{"formula": "a-InGaZnO (In:Ga:Zn = 4:2:3)", "case": "H atom (of a hydroxyl; nearest O at 0.995 and 1.77 Å; its O has Ga at 1.89 Å (which has 5 O), Zn at 1.93 Å (4 O)) at interstitial H (charge +1; as a hydroxyl; nearest metals Ga at 2.3 Å, Zn at 2.4 Å, Ga at 2.8 Å, In at 3.1 Å and Zn at 3.2 Å)", "xc": "DFT (r2SCAN)", "remark": "such values missed their lab check, which had only other elements; a learned potential made the glass", "quadrupole coupling C_Q of ²H [MHz]": 0.208, "field-gradient asymmetry η": 0.06}
{"formula": "a-InGaZnO (In:Ga:Zn = 1:3:2)", "case": "H atom (neighbours Ga at 1.58 Å (which has 3 O); nearest O at 2.57 and 2.67 Å) at an O vacancy holding one H (charge -1; as H on metal; the missing O was bonded to 2 In and 1 Ga; nearest metals In at 1.4 Å, In at 1.8 Å, Ga at 2.3 Å, Zn at 3.4 Å and Zn at 3.4 Å)", "xc": "DFT (r2SCAN)", "remark": "such values missed their lab check, which had only other elements; a learned potential made the glass; metals trap two of the electrons, and in HSE06 such forms are almost never as stable as charge +1", "quadrupole coupling C_Q of ²H [MHz]": 0.070, "field-gradient asymmetry η": 0.05}
{"formula": "amorphous In-Ga-Zn oxide (In:Ga:Zn = 3:1:1)", "case": "H atom (of a hydroxyl; nearest O at 0.977 and 2.17 Å; its O has In at 2.28 Å (which has 6 O), In at 2.30 Å (6 O), In at 2.31 Å (6 O)) at interstitial H (charge +1; as a hydroxyl; nearest metals In at 2.6 Å, Zn at 2.7 Å, In at 2.7 Å, Ga at 2.7 Å and In at 2.8 Å)", "xc": "LAK on r2SCAN geometries", "remark": "such values missed their lab check, which had only other elements; a learned potential made the glass", "quadrupole coupling C_Q of ²H [MHz]": 0.264, "field-gradient asymmetry η": 0.03}
{"formula": "amorphous form of InGaZnO4", "case": "H atom (neighbours Zn at 1.71 Å (which has 3 O), Ga at 1.86 Å (4 O), Zn at 2.02 Å (4 O); nearest O at 2.44 and 2.57 Å) at an O vacancy holding one H (charge +1; as H on metal; the missing O was bonded to 1 Ga and 2 Zn; nearest metals Zn at 1.9 Å, Zn at 2.1 Å, Ga at 2.1 Å, Zn at 2.8 Å and In at 3.3 Å)", "xc": "HSE06 on r2SCAN geometries", "remark": "such values missed their lab check, which had only other elements; a learned potential made the glass; includes a lasting rearrangement of the glass; the sign means little, as η is near 1", "quadrupole coupling C_Q of ²H [MHz]": 0.043, "field-gradient asymmetry η": 0.97}
{"formula": "amorphous form of In2O3", "case": "H atom (neighbours In at 1.78 Å (which has 3 O), In at 2.10 Å (4 O); nearest O at 2.60 and 2.68 Å) at an O vacancy holding two H (charge 0; as two H on metals; the missing O was bonded to 4 In; nearest metals In at 2.0 Å, In at 2.1 Å, In at 2.9 Å, In at 3.2 Å and In at 3.6 Å)", "xc": "DFT (r2SCAN)", "remark": "such values missed their lab check, which had only other elements; a learned potential made the glass; the structure isn't a minimum in HSE06", "quadrupole coupling C_Q of ²H [MHz]": 0.059, "field-gradient asymmetry η": 0.21}
{"formula": "amorphous InZnO_x (In/Zn = 5/1)", "case": "H atom (of a hydroxyl; nearest O at 0.974 and 2.25 Å; its O has In at 2.10 Å (which has 5 O), In at 2.23 Å (5 O), In at 2.30 Å (5 O)) at interstitial H (charge -1; as a hydroxyl; nearest metals In at 2.4 Å, In at 2.7 Å, In at 2.7 Å, In at 2.7 Å and In at 2.8 Å)", "xc": "HSE06 on r2SCAN geometries", "remark": "such values missed their lab check, which had only other elements; a learned potential made the glass; it may ionize in a larger cell; metals trap two of the electrons, and in HSE06 such forms are almost never as stable as charge +1", "quadrupole coupling C_Q of ²H [MHz]": 0.272, "field-gradient asymmetry η": 0.04}
{"formula": "amorphous form of Ga2O3", "case": "H atom (neighbours Ga at 1.54 Å (which has 3 O); nearest O at 2.57 and 2.65 Å) at interstitial H (charge -1; as H on metal; nearest metals Ga at 1.5 Å, Ga at 2.7 Å, Ga at 2.9 Å, Ga at 3.1 Å and Ga at 3.4 Å)", "xc": "LAK on r2SCAN geometries", "remark": "such values missed their lab check, which had only other elements; a learned potential made the glass; usually not the lowest form at this charge", "quadrupole coupling C_Q of ²H [MHz]": 0.083, "field-gradient asymmetry η": 0.10}
{"formula": "amorphous InGaO_x (In/Ga = 1/5)", "case": "H atom (of a hydroxyl; nearest O at 0.978 and 1.90 Å; its O has Ga at 1.87 Å (which has 5 O), In at 2.19 Å (5 O)) at interstitial H (charge +1; as a hydroxyl; nearest metals Ga at 2.4 Å, Ga at 2.5 Å, In at 2.7 Å, Ga at 2.8 Å and Ga at 3.0 Å)", "xc": "DFT (r2SCAN)", "remark": "such values missed their lab check, which had only other elements; a learned potential made the glass", "quadrupole coupling C_Q of ²H [MHz]": 0.255, "field-gradient asymmetry η": 0.06}
{"formula": "a-InGaZnO (In:Ga:Zn = 1:4:1)", "case": "H atom (neighbours Ga at 1.57 Å (which has 3 O), Zn at 1.77 Å (4 O); nearest O at 2.30 and 2.52 Å; H at 2.03 Å) at an O vacancy holding two H (charge 0; as two H on metals; the missing O was bonded to 3 Ga; nearest metals Ga at 1.8 Å, Ga at 2.0 Å, Ga at 2.4 Å, Ga at 2.8 Å and Zn at 3.2 Å)", "xc": "DFT (r2SCAN)", "remark": "such values missed their lab check, which had only other elements; a learned potential made the glass", "quadrupole coupling C_Q of ²H [MHz]": 0.097, "field-gradient asymmetry η": 0.13}
{"formula": "a-InGaZnO (In:Ga:Zn = 3:1:2)", "case": "H atom (of a hydroxyl; nearest O at 0.995 and 1.72 Å; its O has Zn at 1.99 Å (which has 4 O), Zn at 2.04 Å (3 O), In at 2.40 Å (6 O)) at interstitial H (charge -1; as a hydroxyl; nearest metals Zn at 2.4 Å, Zn at 2.4 Å, Zn at 2.5 Å, In at 2.8 Å and In at 2.9 Å)", "xc": "HSE06 on r2SCAN geometries", "remark": "such values missed their lab check, which had only other elements; a learned potential made the glass; metals trap two of the electrons, and in HSE06 such forms are almost never as stable as charge +1", "quadrupole coupling C_Q of ²H [MHz]": 0.207, "field-gradient asymmetry η": 0.00}
{"formula": "a-InGaZnO (In:Ga:Zn = 1:3:6)", "case": "H atom (neighbours Zn at 1.62 Å (which has 3 O), Zn at 1.69 Å (3 O); nearest O at 2.41 and 2.56 Å) at an O vacancy holding one H (charge -1; as H on metal; the missing O was bonded to 1 Ga and 2 Zn; nearest metals Ga at 1.5 Å, Zn at 1.7 Å, Zn at 1.8 Å, Zn at 2.7 Å and Ga at 3.3 Å)", "xc": "HSE06 on r2SCAN geometries", "remark": "such values missed their lab check, which had only other elements; a learned potential made the glass; metals trap two of the electrons, and in HSE06 such forms are almost never as stable as charge +1", "quadrupole coupling C_Q of ²H [MHz]": 0.078, "field-gradient asymmetry η": 0.29}
{"formula": "amorphous InZnO_x (In/Zn = 1/5)", "case": "H atom (neighbours In at 1.82 Å (which has 4 O), In at 2.29 Å (4 O); nearest O at 2.79 and 2.90 Å) at an O vacancy holding one H (charge +1; as H on metal; the missing O was bonded to 3 In; nearest metals In at 2.1 Å, In at 2.2 Å, In at 2.9 Å, In at 3.5 Å and Zn at 3.6 Å)", "xc": "LAK on r2SCAN geometries", "remark": "such values missed their lab check, which had only other elements; a learned potential made the glass", "quadrupole coupling C_Q of ²H [MHz]": 0.053, "field-gradient asymmetry η": 0.17}